First-principles data

beta-Ga2O3 [C2/m], Ca_Ga-Zr_Ga complex, in its lowest form at each charge / HSE06 (remark: the supercell may bias an open shell's anisotropy; it may have changed its form; not checked against measurements) / change in formation energy at -2% biaxial strain in the (001) plane (charge +1, Fermi level at the valence band top): 647 meV
monoclinic ZrO2 [P21/c], Ge on Zr's site next to Si on Zr's site, in its lowest form at each charge / HSE06 (remark: the supercell may bias an open shell's anisotropy; it may have changed its form; not checked against measurements) / change in formation energy at -2% biaxial strain in the (001) plane (charge +1, Fermi level at the valence band top): -939 meV
rhombohedral LaAlO3 [R-3c], F on O's site next to a vacancy of La, in its lowest form at each charge / HSE06 (remark: rough, as the host's stress is far from linear; the supercell may bias an open shell's anisotropy; it may have changed its form; not checked against measurements) / change in formation energy at -2% biaxial strain in the (001) plane (charge -1, Fermi level at the valence band top): 100 meV / change in formation energy at +1% strain under uniaxial stress along [100] in the most favourable orientation (charge -1, Fermi level at the valence band top): -29 meV